Calculated properties

compound; symmetry; system; functional; remark; result; expt.
hexagonal HfTe2; P6_3mc, #186; -; MS2; -; density of states N(E) averaged over approximately E_F ± 0.2 eV 0.262 states/eV per atom; -
orthorhombic Ca2GeO4; Pbam, #55; -; r²SCAN; -; effective mass of electrons 0.41 m0; -
Ca3Al3Si2TaO14; P321; -; r²SCAN; doubtful; effective mass of electrons 2.23 m0; -
rhombohedral SiGe; R-3m, #166; (0001) plane strained biaxially by +1.5%, remaining dimensions unchanged; B1WC; -; calculated smallest valence-to-conduction band gap at the same k-point 1.044 eV; -
orthorhombic CeZn2GaAl; Imm2, #44; -; r²SCAN; -; "density of states N(E) averaged over approximately E_F ± 0.2 eV 0.345 states/eV per atom; DOS spin polarization near E_F 28.50 %; Hill-averaged shear modulus G_H 56.07 GPa; Hill-averaged Young's modulus 136.2 GPa; largest on-site spin moment 0.936 μB; isotropic Poisson ratio (VRH) 0.215"; -
wolframite-type GaTaO4; P2/c; +1.2% biaxial strain in the (001) plane; GGA-PBEsol; -; "total energy per atom referenced to zero strain 3.336 meV atom⁻¹; average of the two in-plane principal stresses (tension taken as positive) 4.112 GPa"; -
monoclinic HfSnSe4; C2/m, #12; -; r²SCAN+D3(BJ); -; enthalpy of formation -0.94 eV atom⁻¹; -
MgNi2B2; I4/mmm; -; r²SCAN; -; V/N 9.8 Å³ per atom; -
MgAl2Si2; P-3m1; -; r²SCAN-L; -; V/N 18.8 Å³ per atom; -
rhombohedral CdZn4Se4Te; R3m, #160; at a pressure of 1 GPa; r²SCANh+SOC; -; V/N 24.5 Å³ per atom; -
B19 VPt; Pmma, #51; -; HISS+SOC; -; "density of states N(E) averaged over approximately E_F ± 0.2 eV 0.620 states/eV per atom; average electron speed at the Fermi level 3.901 10⁵ m/s"; -
15R-ZnS; -; (0001) plane strained biaxially by +4.5%, remaining dimensions unchanged; mBEEF; doubtful: a label or description may not fit the structure that was computed; calculated band-gap energy 2.61 eV; unstrained ZnS (sphalerite, F-43m): band gap = 3.6 eV (at Γ)
rhombohedral NbAl5; R-3c, #167; -; PET-OMAD-S (machine-learned potential); -; enthalpy of formation -0.24 eV atom⁻¹; -
tetragonal Ba5Sb2OTe; P4/mmm, #123; -; MACE-MPA-0 (machine-learned potential); -; enthalpy of formation -1.57 eV atom⁻¹; -
orthorhombic CrAl2Ga2; Fmmm, #69; -; SevenNet-0 (machine-learned potential); -; V/N 17.9 Å³ per atom; -
tetragonal VTa2NbC4; P4/mmm, #123; at the lattice parameters of TiTa2NbC4; HSE; -; density of states N(E) averaged over approximately E_F ± 0.2 eV 0.348 states/eV per atom; -
Tl3PO4; P63; -; MACE-MPA-0 (machine-learned potential); -; enthalpy of formation -1.68 eV atom⁻¹; -
MgBr2; I-42d; on the lattice of MgCl2; GGA-PBEsol; -; "average nearest-neighbor distance ⟨d_NN⟩ 2.497 Å; mean bond length between the Br site and its 2 nearest neighbours 2.497 Å"; -
rhombohedral Sr2AuO2Cl; R-3m, #166; at the lattice parameters of Sr2AuO2Br; r²SCAN; -; "lowest optical phonon frequency at Γ (imaginary shown as negative) 48.79 cm^-1; average ε_∞ 3.442; zero-frequency electronic refractive index (directional average) 1.855; optical birefringence (extraordinary minus ordinary) -0.019"; -
tetragonal Ir3Ga2Al; P4/mmm, #123; -; r²SCAN; -; lowest optical phonon frequency at Γ (imaginary shown as negative) 70.14 cm^-1; -
Cs2S2O5; P1; -; SevenNet-l3i5 (machine-learned potential); -; enthalpy of formation -1.56 eV atom⁻¹; Cs2S2O5 (phase not stated): formation enthalpy = -1521 kJ/mol, or -1.752 eV/atom (298 K)
LaAuNiZn; R3m; -; HSE; -; calculated band-gap energy 0.00 eV; -
tetragonal Pd2HfGe2; I4/mmm, #139; -; r²SCAN; -; V/N 16.8 Å³ per atom; -
Sc3Zr; P4/mmm; -; LDA; -; V/N 22.1 Å³ per atom; -